Simulation summary

| Formula | Symmetry | System | Method | Remark | Result |
|---|---|---|---|---|---|
| BaPtIn5 | P4/mmm | neutral Pt vacancy, 28-atom cell | r2SCAN | - | mean outward shift of the defect site's first shell of neighbours -0.059 Å; largest shift of a host atom 0.059 Å |
| Cu$_2$HgGeS$_2$Te$_2$ | #42 | - | r2SCAN | - | lowest optical phonon at the zone centre (negative if imaginary) 18.05 cm⁻¹ |
| Ru2CoNiGe4 | Cm | - | PBEsol | - | energy of formation -0.26 eV/atom |
| cubic hafnium vanadate | #205 | iridium atom occupying a vanadium lattice site, 1 of 8 replaced | HSE06 | - | computed widest gap near the Fermi level 2.210 eV; computed gap between filled and empty levels 2.210 eV |
| CoAl3 | P63/mmc | (0001) surface, 11.2 Å film | r2SCAN | - | density of states within about 0.2 eV of the Fermi level 0.550 states/eV per atom |
| CaCu$_4$P$_2$ (001) surface | #136 | 5.6 Å thin film | PBEsol | - | density of states within about 0.2 eV of the Fermi level 0.366 states/eV per atom |
| Ag$_2$CuAl$_4$ (010) surface | #44 | 5.8 Å thin film | PET-OMAD-S (machine-learned potential) | doubtful: the cell's symmetry or starting geometry may have kept it from a lower structure | surface energy 1.14 J/m2 |
| Ca$_2$YAu$_2$AgIn$_3$ (010) surface | #38 | 6.8 Å thin film | HSE06 | - | density of states within about 0.2 eV of the Fermi level 0.602 states/eV per atom |
| Sc$_4$PtNi$_2$Au (10-10) surface | #166 | 3.9 Å thin film | HSE03 | - | computed band gap 0.00 eV |
| Ni3Ge2 | Pmma | - | r2SCAN | - | energy of formation -0.26 eV/atom |
| RbTaSBr$_4$ | #5 | neutral bromine-on-sulfur antisite defect, 28-atom simulation cell | LDA | - | computed widest gap near the Fermi level 1.563 eV; computed gap between filled and empty levels 0.000 eV |
| ScMnSi | - | (100) film, about 8 Å thick (on the ordered crystal's own axes), with Fe for the outermost Mn | r2SCAN | - | density of states within about 0.2 eV of the Fermi level 0.554 states/eV per atom; spin polarisation near the Fermi level -26.94 %; largest spin moment on one atom 2.575 μB |